Calculated properties

SevenNet-0 (machine-learned potential) gives TaNbV3 (space group Cm) (pressure: 3 GPa) (remark: without LO-TO splitting) a top optical phonon of 229 cm-1. MS-B86bl gives Sc3SiO (space group P4/mbm) a density of states within about 0.4 eV of the Fermi level of 0.571 states/eV per atom. PET-OMat-S (machine-learned potential) predicts that SrPtAl2 (space group R3m) has a lowest optical phonon at the zone centre (negative if imaginary) of 72.69 cm⁻¹. HSE06 predicts that Cu3Al5 (space group Fmm2) has a theoretical band gap of 0.00 eV. PBEsol gives LaSc5O9 (space group Cm) (-1.6% [010] uniaxial strain) a lowest optical phonon at the zone centre (negative if imaginary) of 97.96 cm⁻¹, a mean electronic relative permittivity of 5.067 and a long-wavelength refractive index (mean over directions) of 2.251. r2SCAN gives In3Al2NP4 (space group Imm2) a volume of 20.9 Å³/atom. PBEsol gives ScZrCu2Ga2 (space group P-6m2) a volume of 16.1 Å³/atom. r2SCAN predicts that TaTiWMo (space group F-43m) has a density of states within about 0.2 eV of the Fermi level of 1.176 states/eV per atom, a mean Fermi velocity of 5.269 10⁵ m/s, a shear modulus (Hill average) of 54.42 GPa, a Young's modulus (Hill average) of 150.7 GPa, an elastic constant C11 of 302.4 GPa and an elastic constant C12 of 175.9 GPa. r2SCAN predicts that TaNi2Si2 (space group I4/mmm) (at 10 GPa) (remark: without LO-TO splitting) has a top optical phonon of 604 cm-1. PET-OMAD-S (machine-learned potential) predicts that BaCaPd2Al4 (space group Amm2) has a lowest optical phonon at the zone centre (negative if imaginary) of 79.91 cm⁻¹. r2SCAN predicts that moncheite (platinum ditelluride) (+1% [11-20] uniaxial strain) (remark: without LO-TO splitting) has a top optical phonon of 168 cm-1. PBEsol predicts that MgCd3SeTe3 (space group R3m) (remark: without LO-TO splitting) has a top optical phonon of 249 cm-1. r2SCAN predicts that Pt2CuGa (space group Cmmm) (remark: without LO-TO splitting) has a top optical phonon of 226 cm-1. optB88-vdW gives Cs2KLaCl6 (space group Fm-3m) an energy of formation of -2.46 eV/atom. DD-r2SCANH gives ScInAl2N4 (space group P2/m) a theoretical smallest direct gap of 3.296 eV. r2SCAN predicts that Sn2CGe (space group P6_3mc) (under biaxial strain of -2.4% in the (10-10) plane) has a volume of 21.4 Å³/atom. HISS+SOC predicts that CuIn4AlSe8 (space group P-42m) (remark: without LO-TO splitting) has a top optical phonon of 376 cm-1. LAK predicts that Ta4WMoAg2 (space group Amm2) (lattice fixed to that of Ta4WMoRu2) has a density of states within about 0.2 eV of the Fermi level of 0.712 states/eV per atom. PBEsol gives Ag2Al2Se2TeS (space group P1) (remark: without LO-TO splitting) a top optical phonon of 401 cm-1. HSE06 predicts that monoclinic barium bismuth oxide (space group C2/m) has a theoretical band gap of 0.92 eV. LDA gives HgMg3Te4 (space group Amm2) (-1% uniaxial strain along [001]) a theoretical band gap of 1.16 eV. SevenNet-0 (machine-learned potential) gives LaNdIn2O2 (space group Imma) a volume of 23.2 Å³/atom. WC predicts that HfZrMoRh (space group P4mm) (remark: doubtful: it includes the strain energy of another functional's geometry) has an energy of formation of -0.50 eV/atom. HSE06 predicts that ZnSiO3 (space group R3c) has a theoretical band gap of 5.79 eV.